Simulation summary

SnMnZnS4 (Imma) by r²SCAN => d ln M/d ln V 0.18, bulk modulus under hydrostatic loading 73.9 GPa
Np3HgK4O12 (Im-3m) by r2SCAN+U => potassium 3p occupation number per atom 6.0, centroid of the occupied K 3p PDOS (E_VBM = 0) -12.08 eV, mercury 5d occupation number per atom 9.9, centroid of the occupied Hg 5d PDOS (E_VBM = 0) -5.35 eV, neptunium 6d occupation number per atom 1.7, centroid of the occupied Np 6d PDOS (E_VBM = 0) -3.31 eV
C16H12FNO5S (P-1) by r2SCAN+rVV10 => nitrogen 2p occupation number per atom 3.5, centroid of the occupied N 2p PDOS (E_VBM = 0) -2.94 eV, sulfur 3p occupation number per atom 1.5, centroid of the occupied S 3p PDOS (E_VBM = 0) -7.05 eV, fluorine 2p occupation number per atom 5.2, centroid of the occupied F 2p PDOS (E_VBM = 0) -5.55 eV
AlGaCuMn (Pmmm) by r²SCAN => magnetic moment 0.74 μB per atom
Co6VSi (P4/mmm) by r²SCAN => ε″ (interband, 0.5 eV) 59, ε″ (interband, 0.75 eV) 46, ε″ (interband, 1 eV) 44, ε″ (interband, 1.25 eV) 45, ε″ (interband, 1.5 eV) 46, ε″ (interband, 2 eV) 33
Ni3Ba (P63/mmc) by r²SCAN => barium 5p occupation number per atom 6.0, barium 5p band centre (filled states only, Fermi level at zero) -13.61 eV, nickel 3d occupation number per atom 8.9, nickel 3d band centre (filled states only, Fermi level at zero) -1.64 eV
FeAt3O9 (P63) by r²SCAN => formation energy per atom -0.58 eV atom⁻¹
In3Pt2Ba2 (C2/m) by r²SCAN => density of states at the Fermi level with spin-orbit coupling 0.54 per eV per atom
Ba4TeSeS2 (P2/m) by r2SCAN+rVV10 => volume 36.0 Å³ per atom
Al5Ni2MnTi2 (P4/mbm) by r²SCAN => titanium 3d density of states at the Fermi energy per eV per titanium atom 1.03, manganese 3d density of states at the Fermi energy per eV per manganese atom 0.59, nickel 3d density of states at the Fermi energy per eV per nickel atom 0.35, aluminum 3p density of states at the Fermi energy per eV per aluminum atom 0.16
PuB3F12 (P63/m) by r2SCAN shifted to the HSE06 gap => long-wavelength refractive index 1.39, electronic contribution to the dielectric constant 1.93, optical constant n at 589 nm 1.39, Δn (long-wavelength limit) 0.004, birefringence at 589 nm 0.004, reciprocal dispersive power 110
PbSrGeO4 (P212121) by r²SCAN => mean Bader charge on strontium atoms 1.65 e, mean Bader charge on lead atoms 1.34 e, mean Bader charge on germanium atoms 2.40 e, mean Bader charge on oxygen atoms -1.35 e